* LiCo2Zr2 (space group Immm): optB86b-vdW optical reflectance for 589 nm light 55.33 %, real part of the complex refractive index at 589 nm 3.540, extinction coefficient k at 589 nm 3.329, real part of the complex refractive index at 193 nm 0.695, extinction coefficient k at 193 nm 2.165
* Sr3GeO (space group Pnma), at 2 GPa: GGA-PBEsol optical reflectance for 589 nm light 44.44 %, real part of the complex refractive index at 589 nm 3.669, extinction coefficient k at 589 nm 2.148, real part of the complex refractive index at 193 nm 1.224, extinction coefficient k at 193 nm 1.295
* GaIn2Te2S (space group P4mm): TM optical reflectance for 589 nm light 34.01 %, real part of the complex refractive index at 589 nm 3.026, extinction coefficient k at 589 nm 1.461, real part of the complex refractive index at 193 nm 1.032, extinction coefficient k at 193 nm 1.992
* ordered SnW0.5Mo0.5Te4 (space group P3m1): r²SCAN+rVV10 optical reflectance for 589 nm light 40.71 %, real part of the complex refractive index at 589 nm 3.357, extinction coefficient k at 589 nm 1.915, real part of the complex refractive index at 193 nm 1.298, extinction coefficient k at 193 nm 2.102